Simulation summary

1. the gas-phase ion-pair formation e⁻ + MnI(CO)3 → MnI(CO)2⁻ + CO⁺ + e⁻: ωB97M-V//ωB97X-D3(BJ) (remark: not checked against measurements; the double hybrid and the other functionals disagree; a ground state's spin is unsure; spin-contaminated) thermodynamic threshold energy at 0 K 13.03 eV
2. amorphous 4:2:3 indium-gallium-zinc oxide, O atom (bonded to 1 In, 1 Ga and 2 Zn; 2.85 Å from the defect) at an O vacancy (charge 0; the missing O was bonded to 1 In and 2 Ga; nearest metals Ga at 1.5 Å, In at 1.7 Å, Ga at 2.9 Å, In at 3.0 Å and Zn at 3.2 Å): LAK on r2SCAN geometries (remark: such values missed their lab check; a learned potential made the glass) C_Q(¹⁷O) 2.05 MHz
3. substitutional Cu at the Zr site 4.6 Å below the Si-terminated ZrSi<sub>2</sub>(021) surface, axes c < a < b, Cu relaxes off the site: rev-vdW-DF2 (remark: this method missed its lab check on pure metals) reaction energy ΔE for host + Cu(s) → Cu-substituted host + Zr(s) 3.88 eV
4. wurtzite GaN, (0001) film at -3% biaxial strain, single domain: r2SCAN (remark: not checked against measurements) e33 0.43 C/m2, e31 -0.71 C/m2, e15 -0.45 C/m2, substrate-clamped piezoelectric coefficient (e<sub>31</sub>,f) -0.81 C/m2
5. amorphous 4:1:1 indium-gallium-zinc oxide, O atom (bonded to 2 In and 1 Ga; 2.82 Å from the defect) at interstitial H (charge -1; as H on metal; nearest metals In at 1.9 Å, In at 2.1 Å, In at 2.9 Å, In at 3.0 Å and Zn at 3.4 Å): r2SCAN (remark: such values missed their lab check; a learned potential made the glass; usually not the lowest form at this charge) C_Q(¹⁷O) 4.94 MHz, quadrupole asymmetry parameter η 0.28
6. ZnSe (F-43m), Ca_Zn at the (111) CTB, a rotation twin, charge 0: PBEsol on r2SCAN geometries (remark: not checked against measurements) segregation energy at the site closest to the fault plane (negative = bound) -0.032 eV, segregation energy at the lowest-energy site near the fault (negative = bound) -0.061 eV
7. α-quartz SiO<sub>2</sub> (P3<sub>2</sub>21), hydrogen at an interstitial site next to a boron-for-silicon substitution (H<sub>i</sub>–B<sub>Si</sub>), charge 0: r2SCAN ⟨q<sub>Bader</sub>⟩ over 2 Si atoms at 4.1 Å from the defect centre 3.23 e, Bader charge of one O atom 4.2 Å from the defect center -1.61 e, Bader charge of one O atom 5.2 Å from the defect center -1.61 e
8. c-In<sub>2</sub>O<sub>3</sub>, chromium-for-indium substitution (Cr<sub>In</sub>), in its lowest form at each charge: r2SCAN (remark: the supercell may bias an open shell's anisotropy; not checked against measurements) min. slope of formation energy vs. (001) biaxial tensile strain across orientational variants of the defect, q = +1, E<sub>F</sub> = VBM 96 meV/%, maximum dE_f/dε over defect orientations for biaxial tensile strain in the (001) plane, q = +1, E<sub>F</sub> at the VBM 111 meV/%, dE_f/dε for uniaxial stress ∥ [110] (ε > 0 in tension, q = +1, E<sub>F</sub> = E<sub>VBM</sub>, min. over orientations) 29 meV/%, formation energy change per unit tensile strain under [110] uniaxial stress, highest value over orientations, q = +1, E<sub>F</sub> at the valence band maximum 37 meV/%
9. gas-phase DEA reaction InOF + e⁻ → InF + O⁻: ωB97M-V//ωB97X-D3(BJ) (remark: not checked against measurements) thermodynamic threshold energy at 0 K 0.41 eV
10. NH2 adsorbed on TiN(111), with a full layer of NH in the places of the next N, coverage 1.08 per nm², intact: r2SCAN+rVV10 (remark: an idealized termination; at best metastable, as a reacted form is lower in r2SCAN+rVV10; a bond of the surface opens) shortest N-Ti bond length between adsorbate and surface 1.92 Å, largest adsorption-induced change in N-H bond length -0.015 Å
11. fluorinated w-ZnO(10-10) (11.9 F/nm²), reaction Zn* + F* + SiI4(g) → ZnI* + SiFI3(g) at a top Zn atom (originally bonded to 4 F and 1 O), 1.34 nm² cell: r2SCAN+rVV10 (remark: not checked against measurements; the surface is metastable, as it has a lower form) reaction energy of the ligand uptake step -1.46 eV
12. TiO<sub>2</sub> in the rutile structure with Hf occupying 1 of the Ti sites in 8 formula units, (101) film clamped to the lattice of IrO2, space group P-1, the ideal rutile cell's axes, single domain at 0 K and fixed strain: r2SCAN+rVV10 with PBEsol's Born charges and ε∞ (remark: this method missed its lab check; for one orientation of the dopants; undoped rutile TiO2 comes out much too soft) lowest principal static k-value 113, middle principal value of the diagonalised static permittivity tensor 159, static dielectric constant κ along the highest-permittivity principal axis 383
13. m-HfO<sub>2</sub>, beryllium-for-hafnium substitution (Be<sub>Hf</sub>), net spin 1 μB at charge -1 and 0 μB at charge -2: r2SCAN (remark: it has rearranged away from the named sites; one charge is never the lowest (negative U); from an extrapolated curve; such barriers missed their lab check, and real ones can be far lower) Marcus barrier for electron capture in charge state -1 2.32 eV
14. an O vacancy near the interface of amorphous HfO2 on amorphous SiO2, 2.7 Å into the amorphous HfO2 from interface 1, total charge 0, reaction: the O vacancy + H2 → 2 H on its cations: r2SCAN + transition-state theory with a kT/h prefactor (remark: one path at one site in one model; not checked against measurements) log10 of the backward rate constant in s⁻¹, including ZPE correction, at 125 °C -19.9, log10 of the backward rate constant in s⁻¹, including ZPE correction, at 400 °C -6.3
15. ordered Hf<sub>0.5</sub>Zr<sub>0.5</sub>O<sub>2</sub> (Pc), aluminum-for-zirconium substitution (Al<sub>Zr</sub>), polar orthorhombic phase, Hf and Zr in alternate (001) planes, charge +1, spin 1, about C1 symmetry, nucleus: O with 2 Zr at 2.00 to 2.25 Å and 1 Hf at 2.13 Å, 2.69 Å from the atom with the most spin: HSE06 (remark: a lower, rearranged state exists) smallest-magnitude principal value of the ¹⁷O hyperfine tensor -0.35 MHz, ¹⁷O principal hyperfine coupling constant (middle by magnitude) -0.49 MHz, ¹⁷O principal hyperfine coupling constant (largest in magnitude) -12.8 MHz, core spin-polarisation contribution to A<sub>iso</sub>(¹⁷O) 3.41 MHz
16. ReBr<sub>4</sub>⁻ + Br dissociation channel of electron attachment to an isolated ReBr<sub>5</sub> molecule: ωB97M-V//ωB97X-D3(BJ) (remark: not checked against measurements; far from the other functionals) thermodynamic threshold energy at 0 K -1.84 eV